r2SCAN predicts that rhombohedral NaAlNb(PO4)3 (R3c) has a zz component of the P electric-field-gradient tensor in its principal axis system of -3.57 ×10²¹ V/m² and an asymmetry parameter of the electric field gradient at P of 0.51. r2SCAN+rVV10 predicts that triclinic C32H28N4NiO8 (P-1) has a zz component of the Ni electric-field-gradient tensor in its principal axis system of -3.66 ×10²¹ V/m², an asymmetry parameter of the electric field gradient at Ni of 0.53, a Ni NQCC (absolute value) of 14.3 MHz and a highest-frequency Ni NQR line of 7.49 MHz. r2SCAN gives orthorhombic Y3PtO (Cmcm) a zz component of the O electric-field-gradient tensor in its principal axis system of 1.27 ×10²¹ V/m², an asymmetry parameter of the electric field gradient at O of 0.67, an O NQCC (absolute value) of 0.784 MHz and a highest-frequency O NQR line of 0.219 MHz. r2SCAN gives Pd2AgGe4 (R-3m) a zz component of the Pd electric-field-gradient tensor in its principal axis system of -0.34 ×10²¹ V/m², an asymmetry parameter of the electric field gradient at Pd of 0.00, a Pd NQCC (absolute value) of 5.36 MHz, a highest-frequency Pd NQR line of 1.61 MHz, a zz component of the Ag electric-field-gradient tensor in its principal axis system of -8.36 ×10²¹ V/m² and an asymmetry parameter of the electric field gradient at Ag of 0.00. r2SCAN predicts that tetragonal PdCuAu (I4mm) has a zz component of the Pd electric-field-gradient tensor in its principal axis system of 1.36 ×10²¹ V/m², an asymmetry parameter of the electric field gradient at Pd of 0.00, a Pd NQCC (absolute value) of 21.7 MHz, a highest-frequency Pd NQR line of 6.50 MHz, a zz component of the Cu electric-field-gradient tensor in its principal axis system of -0.44 ×10²¹ V/m² and an asymmetry parameter of the electric field gradient at Cu of 0.00. r2SCAN predicts that orthorhombic Sc4Se2S (Cmmm) has a zz component of the Se electric-field-gradient tensor in its principal axis system of -1.07 ×10²¹ V/m², an asymmetry parameter of the electric field gradient at Se of 0.35, a zz component of the S electric-field-gradient tensor in its principal axis system of -0.47 ×10²¹ V/m², an asymmetry parameter of the electric field gradient at S of 0.81, a S NQCC (absolute value) of 0.794 MHz and a highest-frequency S NQR line of 0.438 MHz. r2SCAN gives Tl4PbU3O12 (Im-3m) a zz component of the Tl electric-field-gradient tensor in its principal axis system of 5.46 ×10²¹ V/m², an asymmetry parameter of the electric field gradient at Tl of 0.00, a zz component of the Pb electric-field-gradient tensor in its principal axis system of 0.00 ×10²¹ V/m², a zz component of the U electric-field-gradient tensor in its principal axis system of 34.7 ×10²¹ V/m² and an asymmetry parameter of the electric field gradient at U of 0.00. r2SCAN predicts that orthorhombic ScZn2 (Imma) has a zz component of the Sc electric-field-gradient tensor in its principal axis system of -2.04 ×10²¹ V/m², an asymmetry parameter of the electric field gradient at Sc of 0.16, a Sc NQCC (absolute value) of 10.8 MHz, a highest-frequency Sc NQR line of 2.31 MHz, a zz component of the Zn electric-field-gradient tensor in its principal axis system of 6.06 ×10²¹ V/m² and an asymmetry parameter of the electric field gradient at Zn of 0.01. r2SCAN predicts that monoclinic Ca2FeN2 (C2/m) has a zz component of the Fe electric-field-gradient tensor in its principal axis system of -10.7 ×10²¹ V/m² and an asymmetry parameter of the electric field gradient at Fe of 0.96. r2SCAN predicts that monoclinic PbTcO4 (P21/c) has a zz component of the Pb electric-field-gradient tensor in its principal axis system of -6.02 ×10²¹ V/m², an asymmetry parameter of the electric field gradient at Pb of 0.95, a zz component of the Tc electric-field-gradient tensor in its principal axis system of 5.98 ×10²¹ V/m², an asymmetry parameter of the electric field gradient at Tc of 0.25, a Tc NQCC (absolute value) of 18.7 MHz and a highest-frequency Tc NQR line of 3.09 MHz. r2SCAN gives orthorhombic BaIrP (Cmce) a zz component of the Ba electric-field-gradient tensor in its principal axis system of -3.30 ×10²¹ V/m², an asymmetry parameter of the electric field gradient at Ba of 0.69, a Ba NQCC (absolute value) of 18.8 MHz, a highest-frequency Ba NQR line of 10.1 MHz, a zz component of the P electric-field-gradient tensor in its principal axis system of 6.56 ×10²¹ V/m² and an asymmetry parameter of the electric field gradient at P of 0.79. r2SCAN+rVV10 predicts that rhombohedral BaSn2As2 (R-3m) has a zz component of the Ba electric-field-gradient tensor in its principal axis system of -2.82 ×10²¹ V/m², an asymmetry parameter of the electric field gradient at Ba of 0.00, a Ba NQCC (absolute value) of 16.1 MHz, a highest-frequency Ba NQR line of 8.06 MHz, a zz component of the Sn electric-field-gradient tensor in its principal axis system of -6.97 ×10²¹ V/m² and an asymmetry parameter of the electric field gradient at Sn of 0.00.